Calculated properties

With scalar-relativistic r2SCAN, we obtain for an isolated pair of neutral Nb and Tl atoms (lowest electronic state found) an energy of the next electron configuration found above the lowest at 0.8 Å separation of 0.25 eV, an energy of the next electron configuration found above the lowest at 0.9 Å separation of 0.04 eV, an energy of the next electron configuration found above the lowest at 1 Å separation of 0.02 eV, an energy of the next electron configuration found above the lowest at 1.1 Å separation of 0.02 eV, an energy of the next electron configuration found above the lowest at 1.2 Å separation of 0.04 eV and an energy of the next electron configuration found above the lowest at 1.3 Å separation of 0.04 eV.
Calculations on an isolated system of one neutral vanadium atom and one neutral mercury atom (lowest-energy electronic state found) with scalar-relativistic r2SCAN yield an energy of the next electron configuration found above the lowest at 0.3 Å separation of 0.17 eV, an energy of the next electron configuration found above the lowest at 0.35 Å separation of 0.80 eV, an energy of the next electron configuration found above the lowest at 0.4 Å separation of 0.16 eV, an energy of the next electron configuration found above the lowest at 0.45 Å separation of 0.48 eV, an energy of the next electron configuration found above the lowest at 0.5 Å separation of 0.39 eV and an energy of the next electron configuration found above the lowest at 0.6 Å separation of 0.12 eV.
Calculations on an isolated system of one neutral bromine atom and one neutral niobium atom (lowest-energy electronic state found) with scalar-relativistic r2SCAN yield an energy of the next electron configuration found above the lowest at 0.45 Å separation of 0.06 eV, an energy of the next electron configuration found above the lowest at 0.5 Å separation of 0.41 eV, an energy of the next electron configuration found above the lowest at 0.6 Å separation of 0.48 eV, an energy of the next electron configuration found above the lowest at 0.7 Å separation of 0.65 eV, an energy of the next electron configuration found above the lowest at 0.8 Å separation of 0.37 eV and an energy of the next electron configuration found above the lowest at 0.9 Å separation of 0.11 eV.
With scalar-relativistic r2SCAN, we obtain for an isolated system of one neutral lithium atom and one neutral magnesium atom (lowest-energy electronic state found) an energy of the next electron configuration found above the lowest at 0.7 Å separation of 0.82 eV, an energy of the next electron configuration found above the lowest at 0.8 Å separation of 0.98 eV, an energy of the next electron configuration found above the lowest at 0.9 Å separation of 0.82 eV, an energy of the next electron configuration found above the lowest at 1 Å separation of 0.74 eV, an energy of the next electron configuration found above the lowest at 1.1 Å separation of 0.73 eV and an energy of the next electron configuration found above the lowest at 1.2 Å separation of 0.78 eV.
With scalar-relativistic r2SCAN, we obtain for an isolated system of one neutral arsenic atom and one neutral silver atom (lowest-energy electronic state found) an energy of the next electron configuration found above the lowest at 1.4 Å separation of 0.97 eV.
With scalar-relativistic r2SCAN, we obtain for an isolated pair of neutral Cd and Lu atoms (lowest electronic state found) an energy of the next electron configuration found above the lowest at 2.8 Å separation of 0.37 eV.
Calculations on an isolated system of one neutral rubidium atom and one neutral rhenium atom (lowest-energy electronic state found) with scalar-relativistic r2SCAN yield an energy of the next electron configuration found above the lowest at 2.6 Å separation of 0.35 eV, an energy of the next electron configuration found above the lowest at 2.8 Å separation of 0.25 eV and an energy of the next electron configuration found above the lowest at 3 Å separation of 0.18 eV.
Calculations on an isolated system of one neutral helium atom and one neutral vanadium atom (lowest-energy electronic state found) with scalar-relativistic r2SCAN yield an energy of the next electron configuration found above the lowest at 0.4 Å separation of 0.53 eV, an energy of the next electron configuration found above the lowest at 0.45 Å separation of 0.29 eV, an energy of the next electron configuration found above the lowest at 0.5 Å separation of 0.02 eV, an energy of the next electron configuration found above the lowest at 0.6 Å separation of 0.11 eV, an energy of the next electron configuration found above the lowest at 0.7 Å separation of 0.47 eV and an energy of the next electron configuration found above the lowest at 0.8 Å separation of 0.56 eV.
With scalar-relativistic r2SCAN, we obtain for an isolated pair of neutral K and Os atoms (lowest electronic state found) an energy of the next electron configuration found above the lowest at 0.9 Å separation of 0.78 eV, an energy of the next electron configuration found above the lowest at 1.3 Å separation of 0.55 eV, an energy of the next electron configuration found above the lowest at 1.4 Å separation of 0.11 eV, an energy of the next electron configuration found above the lowest at 1.5 Å separation of 0.59 eV, an energy of the next electron configuration found above the lowest at 1.8 Å separation of 0.64 eV and an energy of the next electron configuration found above the lowest at 2 Å separation of 0.22 eV.
Calculations on an isolated system of one neutral rubidium atom and one neutral zirconium atom (lowest-energy electronic state found) with scalar-relativistic r2SCAN yield an energy of the next electron configuration found above the lowest at 2.2 Å separation of 0.28 eV, an energy of the next electron configuration found above the lowest at 2.4 Å separation of 0.24 eV, an energy of the next electron configuration found above the lowest at 2.6 Å separation of 0.18 eV, an energy of the next electron configuration found above the lowest at 2.8 Å separation of 0.22 eV and an energy of the next electron configuration found above the lowest at 3 Å separation of 0.21 eV.
With scalar-relativistic r2SCAN, we obtain for an isolated system of one neutral helium atom and one neutral titanium atom (lowest-energy electronic state found) an energy of the next electron configuration found above the lowest at 0.1 Å separation of 0.95 eV, an energy of the next electron configuration found above the lowest at 0.125 Å separation of 0.71 eV, an energy of the next electron configuration found above the lowest at 0.15 Å separation of 0.64 eV, an energy of the next electron configuration found above the lowest at 0.2 Å separation of 0.64 eV, an energy of the next electron configuration found above the lowest at 0.25 Å separation of 0.41 eV and an energy of the next electron configuration found above the lowest at 0.3 Å separation of 0.13 eV.
Calculations on an isolated system of one neutral copper atom and one neutral tantalum atom (lowest-energy electronic state found) with scalar-relativistic r2SCAN yield an energy of the next electron configuration found above the lowest at 2.2 Å separation of 0.14 eV.
Calculations on an isolated system of one neutral potassium atom and one neutral antimony atom (lowest-energy electronic state found) with scalar-relativistic r2SCAN yield an energy of the next electron configuration found above the lowest at 0.25 Å separation of 0.91 eV, an energy of the next electron configuration found above the lowest at 0.3 Å separation of 0.61 eV, an energy of the next electron configuration found above the lowest at 0.35 Å separation of 0.43 eV, an energy of the next electron configuration found above the lowest at 0.4 Å separation of 0.64 eV, an energy of the next electron configuration found above the lowest at 0.6 Å separation of 0.33 eV and an energy of the next electron configuration found above the lowest at 0.8 Å separation of 0.90 eV.
With scalar-relativistic r2SCAN, we obtain for an isolated pair of neutral Br and Re atoms (lowest electronic state found) an energy of the next electron configuration found above the lowest at 1.8 Å separation of 0.80 eV, an energy of the next electron configuration found above the lowest at 2 Å separation of 0.74 eV and an energy of the next electron configuration found above the lowest at 2.2 Å separation of 0.10 eV.
Calculations on an isolated system of one neutral helium atom and one neutral cesium atom (lowest-energy electronic state found) with scalar-relativistic r2SCAN yield an energy of the next electron configuration found above the lowest at 0.1 Å separation of 0.04 eV, an energy of the next electron configuration found above the lowest at 0.125 Å separation of 0.23 eV and an energy of the next electron configuration found above the lowest at 0.6 Å separation of 1 eV.
Calculations on an isolated system of one neutral zirconium atom and one neutral cadmium atom (lowest-energy electronic state found) with scalar-relativistic r2SCAN yield an energy of the next electron configuration found above the lowest at 0.3 Å separation of 0.12 eV, an energy of the next electron configuration found above the lowest at 0.35 Å separation of 0.56 eV, an energy of the next electron configuration found above the lowest at 0.4 Å separation of 0.44 eV, an energy of the next electron configuration found above the lowest at 0.5 Å separation of 0.07 eV, an energy of the next electron configuration found above the lowest at 0.6 Å separation of 0.88 eV and an energy of the next electron configuration found above the lowest at 0.7 Å separation of 0.75 eV.
Calculations on an isolated system of one neutral ruthenium atom and one neutral xenon atom (lowest-energy electronic state found) with scalar-relativistic r2SCAN yield an energy of the next electron configuration found above the lowest at 1.3 Å separation of 0.47 eV, an energy of the next electron configuration found above the lowest at 1.4 Å separation of 0.97 eV, an energy of the next electron configuration found above the lowest at 1.5 Å separation of 0.58 eV, an energy of the next electron configuration found above the lowest at 1.6 Å separation of 0.16 eV, an energy of the next electron configuration found above the lowest at 1.8 Å separation of 0.07 eV and an energy of the next electron configuration found above the lowest at 2 Å separation of 0.09 eV.
With scalar-relativistic r2SCAN, we obtain for an isolated system of one neutral selenium atom and one neutral hafnium atom (lowest-energy electronic state found) an energy of the next electron configuration found above the lowest at 1.4 Å separation of 0.02 eV, an energy of the next electron configuration found above the lowest at 1.5 Å separation of 0.27 eV, an energy of the next electron configuration found above the lowest at 1.6 Å separation of 0.41 eV, an energy of the next electron configuration found above the lowest at 1.8 Å separation of 0.49 eV, an energy of the next electron configuration found above the lowest at 2 Å separation of 0.45 eV and an energy of the next electron configuration found above the lowest at 2.2 Å separation of 0.37 eV.
Calculations on an isolated system of one neutral titanium atom and one neutral bismuth atom (lowest-energy electronic state found) with scalar-relativistic r2SCAN yield an energy of the next electron configuration found above the lowest at 1.3 Å separation of 0.97 eV, an energy of the next electron configuration found above the lowest at 1.4 Å separation of 0.90 eV, an energy of the next electron configuration found above the lowest at 1.5 Å separation of 0.18 eV, an energy of the next electron configuration found above the lowest at 1.6 Å separation of 0.29 eV, an energy of the next electron configuration found above the lowest at 1.8 Å separation of 0.64 eV and an energy of the next electron configuration found above the lowest at 2 Å separation of 0.09 eV.
With scalar-relativistic r2SCAN, we obtain for an isolated pair of neutral Sc and In atoms (lowest electronic state found) an energy of the next electron configuration found above the lowest at 1 Å separation of 0.88 eV, an energy of the next electron configuration found above the lowest at 1.1 Å separation of 0.72 eV, an energy of the next electron configuration found above the lowest at 1.2 Å separation of 0.36 eV, an energy of the next electron configuration found above the lowest at 1.3 Å separation of 0.14 eV, an energy of the next electron configuration found above the lowest at 1.4 Å separation of 0.17 eV and an energy of the next electron configuration found above the lowest at 1.5 Å separation of 0.10 eV.
Calculations on an isolated system of one neutral iodine atom and one neutral hafnium atom (lowest-energy electronic state found) with scalar-relativistic r2SCAN yield an energy of the next electron configuration found above the lowest at 1.4 Å separation of 0.81 eV, an energy of the next electron configuration found above the lowest at 1.5 Å separation of 0.77 eV, an energy of the next electron configuration found above the lowest at 1.6 Å separation of 0.11 eV, an energy of the next electron configuration found above the lowest at 1.8 Å separation of 0.40 eV, an energy of the next electron configuration found above the lowest at 2 Å separation of 0.55 eV and an energy of the next electron configuration found above the lowest at 2.2 Å separation of 0.51 eV.
With scalar-relativistic r2SCAN, we obtain for an isolated system of one neutral oxygen atom and one neutral tungsten atom (lowest-energy electronic state found) an energy of the next electron configuration found above the lowest at 0.2 Å separation of 0.61 eV, an energy of the next electron configuration found above the lowest at 0.25 Å separation of 0.54 eV, an energy of the next electron configuration found above the lowest at 0.3 Å separation of 0.80 eV, an energy of the next electron configuration found above the lowest at 0.7 Å separation of 0.72 eV, an energy of the next electron configuration found above the lowest at 0.8 Å separation of 0.55 eV and an energy of the next electron configuration found above the lowest at 0.9 Å separation of 0.83 eV.
With scalar-relativistic r2SCAN, we obtain for an isolated system of one neutral lithium atom and one neutral palladium atom (lowest-energy electronic state found) an energy of the next electron configuration found above the lowest at 0.1 Å separation of 0.35 eV, an energy of the next electron configuration found above the lowest at 0.125 Å separation of 0.41 eV, an energy of the next electron configuration found above the lowest at 0.15 Å separation of 0.44 eV, an energy of the next electron configuration found above the lowest at 0.2 Å separation of 0.50 eV and an energy of the next electron configuration found above the lowest at 0.25 Å separation of 0.75 eV.
With scalar-relativistic r2SCAN, we obtain for an isolated pair of neutral Fe and Ir atoms (lowest electronic state found) an energy of the next electron configuration found above the lowest at 0.3 Å separation of 0.56 eV, an energy of the next electron configuration found above the lowest at 0.35 Å separation of 0.50 eV, an energy of the next electron configuration found above the lowest at 0.4 Å separation of 0.31 eV, an energy of the next electron configuration found above the lowest at 0.45 Å separation of 0.63 eV, an energy of the next electron configuration found above the lowest at 0.5 Å separation of 0.85 eV and an energy of the next electron configuration found above the lowest at 0.6 Å separation of 0.64 eV.